Simulation summary

N_O defect in amorphous InGaZnO$_4$ with a low mass density of 5.24 g cm⁻³, on a host O site, original nearest neighbours Ga (1.84 Å), Ga (1.84 Å) and Zn (2.04 Å); HISS (remark: a learned potential made the glass; not checked against measurements, and a related check on crystals missed; a single hole may be bound too weakly; one site in one model); E$_c$ − ε(+/0): 1.83 eV; E$_c$ − ε(0/-): 0.77 eV; ε(+/0) − E$_v$: 1.55 eV; ε(0/-) − E$_v$: 2.61 eV